| crystal | system | method | remark | result |
|---|---|---|---|---|
| substitutional N at the O site in amorphous InGaZnO4 quenched at 270 K/ps | at an O site originally bonded to Ga at 1.84 Å, Zn at 2.05 Å, In at 2.14 Å, Zn at 2.18 Å, Fermi level at the conduction band minimum, against ½N2 and ½O2 | HSE06 hybrid DFT | a learned potential made the glass; not checked against measurements, and a related check on crystals missed; one site in one model | E_form, charge state +1 6.28 eV; E_form, charge state -1 3.79 eV |
| Rh(CO) on Si-terminated RhSi(011) (MnP prototype, axes b < a < c) | - | r2SCAN+rVV10//rev-vdW-DF2 | the same calculation in rev-vdW-DF2 missed its lab check | reaction energy to form it from solid rhodium and gaseous CH4, H2O and H2 1.54 eV |